HSE gives Sn_Al in ordered Ga₀.₁₂₅Al₀.₈₇₅N (#8) (ordered-alloy cell, site 4b, N coordination number 4, mean interatomic distance to these N atoms 1.89 Å) a Sn–N nearest-neighbour bond length for charge +1 of 2.01 Å, a distance of the Sn atom from the lattice site, charge +1 of 0.02 Å, a Sn–N nearest-neighbour bond length for charge -1 of 2.13 Å and a distance of the Sn atom from the lattice site, charge -1 of 0.11 Å.